- HfSnSSe3 (P3m1): PBE+D3(BJ) (remark: doubtful: the gap is so narrow that the bands may be inverted) hole mass (harmonic mean over directions) 0.270 m_e
- GeSi3 (Pm): HSE06@PBE theoretical band gap 1.05 eV